Simulation summary

Task: estimate the hybrid DFT (HSE06) result for h-boron nitride.
Answer: theoretical bandgap energy 4.82 eV
In experiments on it, the band gap is 5.97 eV (hexagonal, single crystal).